| compound | system | theory | remark | binding energy of the C 1s photoemission line (zero at the Fermi level, calibrated using one measured line) [eV] |
|---|---|---|---|---|
| pristine (010) facet of Pnma NiSi (smallest lattice constant b) | C atom (bonded to 3 H and Al) of intact adsorbed AlMeCl2, coverage 0.89 per nm² | RPBE ΔSCF on r²SCAN+rVV10 geometries | its lab check passed, but had no case like this; the thin slab distorts; the surface is metastable, as it has a lower form; at best metastable, as a reacted form is lower; a charge-transfer final state, so the main line may lie higher | 283.64 |